Relaxed structures from a DFT study of Al on Si's site at the Si core of the 30° Shockley partial in SiC (F-43m)

They can include metastable forms and reference structures, such as a clean host or a free molecule. Learned potentials proposed many of the starting structures, and made any amorphous part.

The defect in the dipole's cell (AlC288Si287, charge -1), relaxed in r2SCAN:
576
Lattice="16.4965 -15.1155 0.7512 15.6266 15.1155 -0.6638 0 0 12.3218" pbc="T T T"
C 9.609 7.231 -0.276
Si 20.341 5.346 -0.166
C 20.322 7.225 -0.171
Si 11.405 7.861 -0.19
Si 22.091 7.86 -0.226
C 11.426 9.748 -0.17
C 16.853 2.196 -0.056
Si 13.273 2.825 -0.093
Si 18.619 2.829 -0.08
C 13.224 4.709 -0.143
C 18.572 4.713 -0.124
Si 15.004 5.338 -0.122
C 14.988 7.223 -0.132
Si 16.767 7.851 -0.128
C 16.773 9.736 -0.103
Si 13.216 10.375 -0.107
Si 18.548 10.362 -0.121
C 18.571 12.247 -0.069
Si 11.667 0.301 0.04
C 13.27 12.262 -0.035
Si 15.062 12.896 -0.017
C 9.974 -0.362 0.115
Si 9.988 -2.252 0.229
Si 20.628 -2.191 0.172
C 22.506 -5.347 0.311
C 24.225 -2.788 0.29
Si 8.252 -4.815 0.367
Si 24.299 -4.668 0.37
C 8.273 -2.994 0.361
C 6.463 -5.391 0.454
Si 4.706 -2.234 0.549
Al 26.133 -2.171 0.652
C 4.736 -0.337 0.659
Si 3.048 0.318 0.746
C 31.685 -0.322 0.847
Si 29.924 0.311 0.902
C 3.237 2.21 0.915
C 26.32 -0.199 0.99
Si 5.058 2.822 0.974
Si 26.524 2.892 1.143
C 5.098 4.714 1.057
C 26.545 4.77 1.173
Si 6.905 5.324 1.187
Si 8.71 7.886 1.234
C 7.369 -0.501 1.26
C 8.785 2.146 1.316
C 24.744 2.366 1.267
C 10.526 4.702 1.326
Si 22.995 5.388 1.29
C 22.983 7.257 1.297
Si 10.566 2.812 1.383
Si 21.274 2.844 1.402
C 15.904 4.709 1.426
C 21.236 4.729 1.366
Si 12.315 5.336 1.379
Si 17.678 5.339 1.416
C 12.306 7.223 1.363
C 17.659 7.223 1.408
Si 19.433 7.85 1.38
Si 14.092 7.853 1.405
C 14.108 9.741 1.433
C 19.431 9.731 1.4
Si 15.891 10.37 1.449
C 23.091 -0.304 1.489
Si 19.602 0.318 1.549
C 14.181 2.194 1.471
C 19.515 2.205 1.465
Si 15.952 2.825 1.472
C 15.937 12.26 1.511
Si 17.72 12.894 1.498
C 12.524 -0.325 1.618
C 17.844 -0.318 1.581
Si 9 0.271 1.57
Si 14.28 0.309 1.581
Si 24.738 0.54 1.595
C 14.401 -12.901 1.696
Si 16.182 -12.274 1.674
C 16.231 -10.382 1.732
Si 18.016 -9.755 1.743
Si 16.218 -4.719 1.737
C 16.169 -2.834 1.686
Si 12.608 -2.21 1.705
Si 17.94 -2.204 1.681
Si 12.689 -9.736 1.782
C 12.69 -7.854 1.799
C 18.03 -7.864 1.764
Si 14.464 -7.231 1.766
Si 19.818 -7.238 1.797
C 14.444 -5.346 1.752
C 19.806 -5.348 1.778
Si 10.887 -4.734 1.817
Si 21.596 -4.71 1.821
C 10.854 -2.852 1.781
C 21.539 -2.821 1.763
Si 7.358 -2.303 1.841
Si 23.327 -2.164 1.756
C 23.416 -7.884 1.915
Si 9.135 -7.247 1.898
C 9.124 -5.378 1.91
C 25.221 -5.321 1.953
Si 5.576 -4.763 2.01
C 5.59 -2.892 2.038
Si 27.036 -4.706 2.116
Si 5.797 0.275 2.115
C 27.119 -2.852 2.254
Si 28.881 -2.224 2.278
C 2.191 -0.326 2.279
Si 0.441 0.314 2.329
C 29.034 -0.319 2.425
Si 27.297 0.339 2.504
C 5.989 2.154 2.505
C 27.385 2.244 2.66
Si 25.66 5.387 2.735
Si 7.816 2.747 2.779
Si 23.89 2.952 2.831
C 7.814 4.665 2.764
C 23.875 4.807 2.821
Si 9.607 5.325 2.838
C 9.609 7.229 2.804
C 22.163 2.227 2.944
C 13.221 4.705 2.937
Si 20.344 5.348 2.914
C 14.989 7.222 2.948
C 20.324 7.23 2.909
Si 11.407 7.854 2.892
Si 22.094 7.868 2.854
C 11.427 9.738 2.917
Si 22.23 0.33 3.037
C 11.483 2.183 2.965
C 16.856 2.197 3.023
Si 13.266 2.819 2.99
Si 18.62 2.83 2.999
C 18.574 4.715 2.956
Si 15.003 5.336 2.958
Si 16.769 7.852 2.953
C 16.78 9.74 2.977
Si 13.218 10.373 2.977
Si 18.559 10.367 2.958
C 18.603 12.259 3.009
C 15.191 -0.321 3.126
C 20.486 -0.308 3.117
Si 11.584 0.303 3.132
Si 16.945 0.311 3.107
C 13.28 12.264 3.058
Si 15.063 12.896 3.071
C 17.061 -12.904 3.203
Si 18.855 -12.275 3.213
C 13.509 -2.84 3.244
C 18.847 -2.831 3.248
Si 15.27 -2.206 3.214
C 9.79 -0.342 3.216
Si 13.53 -12.262 3.258
C 13.57 -10.37 3.307
C 18.906 -10.383 3.284
Si 20.702 -9.761 3.337
Si 15.347 -9.748 3.282
C 15.354 -7.859 3.302
Si 17.135 -7.234 3.301
C 11.785 -5.356 3.342
C 17.118 -5.346 3.286
Si 13.551 -4.723 3.293
Si 18.9 -4.718 3.301
Si 9.943 -2.218 3.314
Si 20.625 -2.194 3.26
C 10.031 -7.863 3.412
C 20.721 -7.864 3.352
Si 11.801 -7.234 3.351
Si 22.518 -7.234 3.426
C 22.522 -5.327 3.392
C 24.335 -2.747 3.396
C 6.455 -5.373 3.535
Si 8.217 -4.735 3.454
Si 24.323 -4.669 3.454
C 8.179 -2.817 3.453
Si 4.768 -2.242 3.624
Si 26.203 -2.189 3.724
C 4.948 -0.349 3.716
Si 3.146 0.303 3.808
C 31.659 -0.322 3.935
Si 29.907 0.316 3.989
Si 24.776 0.529 3.958
C 3.262 2.199 3.988
Si 5.073 2.811 4.047
C 26.423 -0.311 4.052
C 5.105 4.71 4.13
Si 26.54 2.906 4.228
C 24.782 2.348 4.348
C 26.549 4.777 4.256
Si 6.907 5.322 4.263
Si 8.711 7.878 4.315
C 8.751 2.127 4.416
C 10.518 4.692 4.409
C 21.233 4.73 4.447
Si 22.992 5.393 4.377
C 12.306 7.216 4.445
C 22.981 7.26 4.378
C 14.183 2.193 4.549
C 19.511 2.206 4.546
Si 10.552 2.797 4.47
Si 21.269 2.846 4.485
C 15.905 4.709 4.506
Si 12.312 5.328 4.461
Si 17.679 5.338 4.496
C 17.658 7.221 4.488
Si 14.093 7.849 4.485
Si 19.432 7.848 4.461
C 14.111 9.737 4.512
C 19.43 9.728 4.484
Si 15.895 10.368 4.528
C 23.196 -0.271 4.595
Si 14.283 0.308 4.643
Si 19.591 0.32 4.638
Si 15.954 2.824 4.551
C 15.945 12.258 4.588
Si 17.726 12.895 4.571
C 12.531 -0.328 4.666
C 17.836 -0.318 4.666
C 14.398 -12.9 4.779
Si 16.18 -12.271 4.755
C 16.23 -10.379 4.813
Si 18.016 -9.751 4.823
C 18.032 -7.86 4.845
Si 14.465 -7.23 4.848
C 14.444 -5.346 4.836
Si 16.218 -4.719 4.819
C 10.854 -2.857 4.835
C 16.168 -2.834 4.77
C 21.573 -2.807 4.837
Si 12.608 -2.213 4.772
Si 17.938 -2.203 4.764
Si 8.928 0.263 4.823
Si 12.693 -9.733 4.864
C 12.691 -7.852 4.882
Si 19.821 -7.233 4.879
C 19.814 -5.34 4.858
Si 10.887 -4.737 4.883
Si 21.606 -4.701 4.903
Si 23.37 -2.14 4.86
C 23.417 -7.884 4.994
Si 9.135 -7.249 4.96
C 9.124 -5.381 4.956
C 25.221 -5.328 5.038
Si 5.573 -4.768 5.102
Si 7.336 -2.296 5.103
Si 27.029 -4.724 5.194
C 5.578 -2.901 5.151
C 27.064 -2.831 5.293
C 2.205 -0.323 5.324
Si 28.881 -2.212 5.354
Si 0.45 0.314 5.386
Si 5.72 0.292 5.368
C 29.008 -0.314 5.524
Si 27.249 0.335 5.608
C 5.956 2.179 5.603
C 7.34 -0.489 5.682
C 27.379 2.233 5.738
C 7.808 4.673 5.846
Si 25.655 5.389 5.815
Si 7.797 2.762 5.87
Si 23.898 2.906 5.898
C 23.879 4.781 5.895
Si 9.606 5.325 5.92
C 9.609 7.229 5.884
Si 22.091 7.86 5.935
C 11.5 2.184 6.044
C 22.16 2.226 6.018
C 13.225 4.706 6.017
C 18.572 4.714 6.037
Si 15.005 5.336 6.038
Si 20.341 5.346 5.995
C 14.99 7.221 6.028
C 20.321 7.226 5.99
Si 16.768 7.849 6.033
Si 11.408 7.853 5.969
C 11.428 9.745 5.99
Si 18.55 10.361 6.039
Si 22.26 0.341 6.103
C 16.853 2.196 6.105
Si 13.273 2.823 6.068
Si 18.618 2.83 6.081
C 16.775 9.735 6.058
Si 13.222 10.37 6.054
C 18.575 12.247 6.092
C 13.275 12.26 6.127
Si 15.07 12.896 6.146
C 15.173 -0.32 6.209
C 20.502 -0.303 6.18
Si 11.667 0.3 6.201
Si 16.935 0.311 6.189
C 17.065 -12.904 6.278
Si 13.528 -12.268 6.34
Si 18.86 -12.276 6.288
C 13.498 -2.836 6.326
C 18.855 -2.83 6.324
Si 15.262 -2.205 6.295
Si 20.635 -2.188 6.335
C 9.974 -0.362 6.276
C 13.568 -10.375 6.388
C 18.907 -10.384 6.358
Si 20.704 -9.765 6.414
Si 15.346 -9.75 6.364
C 15.355 -7.861 6.383
C 20.722 -7.868 6.432
Si 11.796 -7.231 6.432
Si 17.136 -7.234 6.382
C 11.775 -5.35 6.423
C 17.12 -5.346 6.366
Si 13.545 -4.72 6.374
Si 18.903 -4.717 6.381
Si 9.987 -2.252 6.39
C 10.021 -7.85 6.493
Si 22.517 -7.238 6.507
C 22.52 -5.332 6.474
Si 8.252 -4.815 6.528
Si 24.318 -4.678 6.542
C 8.273 -2.994 6.522
C 24.321 -2.759 6.487
C 6.463 -5.39 6.616
Si 4.708 -2.234 6.71
Si 26.154 -2.175 6.814
C 4.737 -0.337 6.821
Si 3.049 0.319 6.907
C 31.685 -0.322 7.008
C 26.305 -0.285 7.123
Si 29.927 0.315 7.062
C 3.238 2.211 7.076
Si 5.058 2.822 7.135
C 5.098 4.714 7.218
Si 26.524 2.892 7.303
C 26.544 4.766 7.333
Si 6.904 5.322 7.348
C 7.369 -0.502 7.421
C 24.751 2.348 7.423
Si 8.71 7.875 7.398
C 8.785 2.145 7.477
Si 10.566 2.81 7.543
C 10.526 4.7 7.487
C 21.235 4.729 7.527
Si 12.316 5.332 7.539
Si 22.994 5.387 7.451
C 12.308 7.218 7.521
C 22.982 7.256 7.458
Si 19.432 7.85 7.541
C 14.18 2.193 7.632
C 19.515 2.205 7.625
Si 15.952 2.824 7.633
Si 21.273 2.844 7.563
C 15.904 4.709 7.587
Si 17.678 5.339 7.578
C 17.659 7.222 7.569
Si 14.094 7.85 7.565
C 14.111 9.738 7.592
C 19.432 9.731 7.562
Si 15.894 10.368 7.609
C 17.842 -0.318 7.741
C 23.087 -0.31 7.651
Si 9.001 0.27 7.731
Si 14.279 0.309 7.742
Si 19.6 0.319 7.709
C 15.942 12.258 7.67
Si 17.723 12.894 7.659
Si 16.185 -12.274 7.835
C 16.169 -2.834 7.846
Si 17.939 -2.204 7.84
C 12.524 -0.325 7.779
Si 24.729 0.526 7.759
C 14.403 -12.902 7.858
C 16.231 -10.382 7.893
Si 18.017 -9.755 7.904
Si 12.689 -9.738 7.943
C 18.031 -7.864 7.925
Si 14.463 -7.232 7.927
C 14.444 -5.347 7.913
C 19.809 -5.347 7.938
Si 16.218 -4.72 7.897
C 10.853 -2.852 7.942
C 21.554 -2.822 7.918
Si 12.608 -2.21 7.866
Si 23.338 -2.162 7.944
C 12.689 -7.856 7.959
Si 19.819 -7.237 7.959
Si 10.886 -4.734 7.978
Si 21.599 -4.711 7.986
Si 7.359 -2.303 8.003
C 23.416 -7.885 8.076
Si 9.134 -7.247 8.06
C 9.123 -5.378 8.071
C 25.221 -5.332 8.119
Si 5.576 -4.763 8.171
C 5.591 -2.892 8.2
Si 27.03 -4.727 8.27
C 27.067 -2.835 8.338
Si 5.798 0.275 8.276
Si 28.885 -2.221 8.427
C 2.191 -0.326 8.44
Si 0.441 0.314 8.492
C 29.031 -0.323 8.582
Si 27.294 0.318 8.677
C 5.989 2.154 8.666
C 27.378 2.225 8.812
Si 7.816 2.746 8.94
C 7.813 4.663 8.925
Si 25.66 5.385 8.896
Si 23.891 2.944 8.992
C 23.875 4.799 8.979
Si 9.607 5.322 8.999
C 9.609 7.225 8.965
Si 11.407 7.851 9.047
Si 22.094 7.868 9.015
C 11.483 2.183 9.127
C 22.162 2.224 9.103
C 13.22 4.705 9.099
C 18.574 4.715 9.117
Si 15.003 5.336 9.12
Si 20.343 5.348 9.075
C 14.989 7.222 9.109
C 20.324 7.23 9.07
Si 16.769 7.851 9.114
C 11.427 9.733 9.063
C 16.78 9.739 9.139
Si 13.217 10.371 9.133
Si 18.558 10.367 9.12
Si 22.224 0.327 9.203
C 16.856 2.197 9.184
Si 13.266 2.819 9.151
Si 18.62 2.83 9.16
C 13.276 12.262 9.203
C 18.603 12.258 9.17
Si 15.06 12.895 9.225
C 15.19 -0.321 9.287
C 20.482 -0.311 9.276
Si 11.584 0.303 9.293
Si 16.945 0.311 9.268
C 17.061 -12.905 9.364
Si 13.528 -12.269 9.418
Si 18.855 -12.276 9.375
C 18.905 -10.384 9.445
Si 15.345 -9.751 9.443
C 17.116 -5.348 9.446
C 13.509 -2.84 9.405
C 18.844 -2.833 9.402
Si 15.27 -2.206 9.375
Si 20.621 -2.198 9.418
C 9.79 -0.342 9.377
C 13.566 -10.376 9.467
Si 20.701 -9.762 9.499
C 15.352 -7.862 9.463
C 20.72 -7.866 9.514
Si 11.801 -7.236 9.512
Si 17.134 -7.236 9.462
C 11.784 -5.357 9.502
Si 13.551 -4.723 9.454
Si 18.898 -4.72 9.461
Si 9.943 -2.219 9.475
C 10.03 -7.864 9.572
Si 22.517 -7.237 9.589
C 22.519 -5.331 9.553
Si 8.217 -4.735 9.615
Si 24.32 -4.675 9.624
C 8.179 -2.817 9.614
C 24.326 -2.751 9.562
C 6.455 -5.373 9.696
Si 4.768 -2.243 9.786
Si 26.194 -2.2 9.898
C 4.949 -0.349 9.877
Si 3.146 0.303 9.969
C 31.657 -0.324 10.094
Si 24.773 0.518 10.126
C 3.261 2.198 10.15
C 26.419 -0.32 10.221
Si 29.903 0.312 10.157
Si 5.072 2.811 10.208
C 5.104 4.708 10.291
Si 26.538 2.901 10.388
C 26.548 4.773 10.414
Si 6.906 5.321 10.425
C 24.78 2.339 10.509
Si 22.992 5.391 10.536
C 22.981 7.259 10.538
Si 8.709 7.879 10.477
C 8.751 2.127 10.577
Si 10.552 2.797 10.631
Si 21.269 2.845 10.646
C 10.518 4.692 10.57
C 21.233 4.73 10.607
Si 12.311 5.331 10.622
C 12.303 7.22 10.604
C 17.658 7.222 10.649
Si 19.431 7.848 10.622
Si 14.091 7.851 10.646
C 19.429 9.728 10.646
C 14.183 2.194 10.71
C 19.511 2.205 10.706
Si 15.953 2.825 10.712
C 15.904 4.709 10.667
Si 17.678 5.338 10.657
C 14.108 9.739 10.672
Si 15.892 10.369 10.688
C 15.939 12.259 10.746
Si 17.722 12.895 10.731
C 12.531 -0.328 10.827
C 17.835 -0.319 10.826
C 23.189 -0.28 10.754
Si 14.284 0.308 10.804
Si 19.59 0.318 10.799
C 14.396 -12.903 10.938
Si 16.178 -12.273 10.916
C 16.167 -2.835 10.929
Si 12.608 -2.213 10.933
Si 17.937 -2.204 10.923
C 16.228 -10.381 10.974
Si 18.014 -9.753 10.984
Si 12.692 -9.735 11.025
C 12.69 -7.853 11.042
C 18.029 -7.863 11.005
Si 14.464 -7.231 11.009
Si 19.818 -7.237 11.04
C 14.443 -5.347 10.996
C 19.807 -5.345 11.018
Si 10.887 -4.738 11.044
Si 16.217 -4.72 10.98
C 10.855 -2.857 10.997
C 21.548 -2.813 10.986
Si 23.346 -2.16 11.032
Si 8.928 0.263 10.983
Si 9.135 -7.25 11.121
C 9.124 -5.382 11.117
Si 21.597 -4.706 11.065
C 23.415 -7.888 11.155
C 25.219 -5.333 11.198
Si 5.572 -4.768 11.263
Si 27.033 -4.721 11.344
C 5.578 -2.901 11.312
Si 7.336 -2.296 11.264
C 27.1 -2.871 11.376
Si 28.863 -2.224 11.506
C 2.203 -0.324 11.484
Si 0.448 0.313 11.547
Si 5.72 0.292 11.529
C 29.004 -0.319 11.685
C 7.34 -0.489 11.843
Si 27.244 0.338 11.791
C 5.956 2.178 11.764
C 27.383 2.242 11.893
Si 7.797 2.762 12.031
C 7.808 4.673 12.007
Si 25.656 5.388 11.976
Si 23.896 2.908 12.061
C 23.879 4.783 12.053
Si 9.605 5.327 12.081
C 11.5 2.185 12.205
C 22.159 2.226 12.177
C 20.501 -0.304 12.341
Si 22.261 0.34 12.264
C 17.063 -12.905 12.438
Si 18.858 -12.277 12.449
C 15.173 -0.32 12.37
Si 16.936 0.31 12.351
Si 13.527 -12.265 12.501
C 13.569 -10.373 12.549
C 18.905 -10.386 12.519
Si 15.345 -9.749 12.525
C 15.354 -7.86 12.544
Si 17.135 -7.235 12.543
C 17.118 -5.347 12.527
Si 13.546 -4.72 12.535
Si 18.9 -4.719 12.542
C 13.499 -2.836 12.487
C 18.849 -2.831 12.484
Si 15.264 -2.205 12.456
Si 20.701 -9.768 12.575
C 20.717 -7.874 12.592
Si 11.797 -7.231 12.593
C 11.775 -5.35 12.584
C 10.022 -7.851 12.653
Si 22.511 -7.243 12.667
